- FePdCo6 [Pmm2]: PET-OMat-S (machine-learned potential) volume per atom 11.4 Å³/atom
- AlInTe3 [Pm-3m]: LAK volume per atom 33.2 Å³/atom